DFT results

Calculations on LuInGa intermetallic in P-6m2, #187 with HSE06 (remark: without LO-TO splitting) yield a top optical phonon of 179 cm-1. Calculations on ordered Sn0.25Ge0.75S in Pm, #6 (+1.2% biaxial strain in the (001) plane) with r2SCAN+rVV10 yield a longest distance from Sn to its first shell of neighbours of 2.646 Å and a strain normal to the (001) plane of -0.664 %.